First-principles data

At the r2SCAN+rVV10 with HSE06 band edges level, a CdO (100)/WSe2 (0001) heterostructure shows a valence band offset ΔEv (positive if lower in WSe2) of -0.459 eV and a conduction band offset ΔEc (positive if lower in WSe2) of -0.996 eV. According to r2SCAN+rVV10 with HSE06 band edges, a SrS (100)/GdVO4 (110) heterostructure (remark: 4f levels left out) has a valence band offset ΔEv (positive if lower in GdVO4) of 2.58 eV and a conduction band offset ΔEc (positive if lower in GdVO4) of 1.54 eV.